According to PBEsol, Co₃Fe [I4/mmm] has a magnetic moment per atom of 1.8 μB per atom.
At the r²SCAN level, Cs3NbO4 [I-42m] shows a B0 of 29 GPa.
According to AK13, V₂TiSrO₈ [C2/m] (remark: doubtful) has an electron effective mass m* of 1.35 mₑ.
According to MACE-MPA-0 (machine-learned potential), Ba2SnTe3 [C2/c] (remark: without LO-TO splitting) has a top zone-centre optical mode of 110 cm-1.
At the r²SCAN level, Ga₂In [I4/mmm] (+3% (001) biaxial strain) (remark: doubtful: the k-mesh, or the interpolation on it, may be too coarse) shows a unit-cell edge length c of 10.69 Å, a crystallographic density Dx of 6.509 g/cm³, an average nearest-neighbor distance of 2.949 Å, a shortest bond length from Ga to its first coordination sphere of 2.850 Å, a maximum first-shell Ga–neighbour separation r_max of 3.483 Å and an out-of-plane strain ε⊥ for the (001) orientation of -2.567 %.
According to r²SCAN, Pt₃Si [Pm-3m] has a mean atomic volume of 15 Å^3/atom.
At the AM05 level, WPS₅ [C2/c] (remark: doubtful: it includes the strain energy of another functional's geometry) shows a heat of formation of -0.2 eV/atom.
At the PBEsol level, PdAgCo₂ [P2₁/m] shows a lowest zone-center optical phonon frequency (negative if imaginary) of 63.37 cm-1.